Computed values

- trigonal CaClPSr in P3m1, #156: r2SCAN (remark: doubtful) hole conductivity effective mass (directional harmonic mean) 1.424 m₀
- Y3Se2SF3 in R32: PET-MAD-S 1.6+D3(BJ) (machine-learned potential) cell volume per atom 17.6 Å³/atom